[vdW-DF-cx] tetragonal strontium calcium niobium oxide SrCaNb2O6 (P4/mmm), 2 + 2 superlattice: mean density of states in a window of roughly ±0.4 eV centred on EF = 0.246 states/eV per atom
[r2SCAN+rVV10] Na2NiCuAs2 (P-6m2): mean density of states in a window of roughly ±0.4 eV centred on EF = 0.578 states/eV per atom
[SOGGA] CuNi (P-3m1), 4 + 4 superlattice: mean density of states in a window of roughly ±0.4 eV centred on EF = 1.008 states/eV per atom, spin polarization ratio near the Fermi energy = -50.04 %, max. atomic spin moment ms = 0.647 μ_B
[HISS] rhombohedral RuPtCoNi2Al3 (R3m), 2 + 2 superlattice: mean density of states in a window of roughly ±0.4 eV centred on EF = 0.227 states/eV per atom, spin polarization ratio near the Fermi energy = 9.26 %, max. atomic spin moment ms = 2.384 μ_B
[SCAN+rVV10] hexagonal vanadium indium carbide V2InC (P6_3/mmc): mean density of states in a window of roughly ±0.4 eV centred on EF = 0.663 states/eV per atom
[DFT-PBEsol] tetragonal copper gold gallium selenide Cu2AuGaSe4 (I-42m): mean density of states in a window of roughly ±0.4 eV centred on EF = 0.542 states/eV per atom
[HISS] tetragonal intermetallic Ti4IrCu (P4/mmm): mean density of states in a window of roughly ±0.4 eV centred on EF = 0.377 states/eV per atom
[DFT (r2SCAN)] orthorhombic Ga (Cmcm): mean density of states in a window of roughly ±0.4 eV centred on EF = 0.316 states/eV per atom
[SCAN+rVV10] CuGeAsS (R3m): mean density of states in a window of roughly ±0.4 eV centred on EF = 0.098 states/eV per atom
[DFT-PBEsol] cubic intermetallic NbCoNi4 (F-43m): mean density of states in a window of roughly ±0.4 eV centred on EF = 1.052 states/eV per atom, spin polarization ratio near the Fermi energy = -42.46 %, max. atomic spin moment ms = 1.361 μ_B
[hybrid DFT (HSE06)] tetragonal SrPtSnSiGe (P4mm), 1 + 1 superlattice: mean density of states in a window of roughly ±0.4 eV centred on EF = 0.247 states/eV per atom
[DFT-PBEsol] LuScCu2Si2 (P-6m2), 2 + 2 superlattice: mean density of states in a window of roughly ±0.4 eV centred on EF = 0.417 states/eV per atom